Calculations on Mg substituting for Y (MgY) in WY6O12 in R-3, no. 148 with r2SCAN with HSE06 band edges (remark: further charges may be stable) yield an emission FWHM at 300 K for electron capture in charge state 0 of 0.73 eV.
Calculations on S on O's site in BaTe2O6 in Cmcm (site 4c at 0 0.73 0.25) with r2SCAN with HSE06 band edges (remark: further charges may be stable) yield an emission FWHM at 300 K for electron capture in charge state +1 of 0.52 eV.
With r2SCAN with HSE06 band edges, we obtain for Al substituting for In (AlIn) in indium trifluoride in R-3c, no. 167 an emission FWHM at 300 K for electron capture in charge state +1 of 0.88 eV.
Calculations on C substituting for N (CN) in InMg2SbN4 in Pmn2_1, no. 31 (site 2a at 0 0.35 0.1) with r2SCAN with HSE06 band edges yield a PL FWHM (300 K, hole capture, initial charge -1) of 0.42 eV.
Calculations on Ni substituting for Mg (NiMg) in Zn3MgSe4 in I-42m, no. 121 with r2SCAN with HSE06 band edges yield a PL FWHM (300 K, hole capture, initial charge -1) of 0.25 eV.
Calculations on N substituting for O (NO) in rhombohedral dysprosium oxide fluoride with r2SCAN with HSE06 band edges (remark: further charges may be stable) yield an emission FWHM at 300 K for electron capture in charge state 0 of 0.66 eV.
With r2SCAN+rVV10 with HSE06 band edges, we obtain for N on S's site in cinnabar (HgS) in P3221 an emission FWHM at 300 K for electron capture in charge state 0 of 0.43 eV.
With r2SCAN with HSE06 band edges, we obtain for Al substituting for Si (AlSi) in δ′-strontium metasilicate (site 4e at 0.16 0.09 0.41) an emission FWHM at 300 K for electron capture in charge state 0 of 0.64 eV.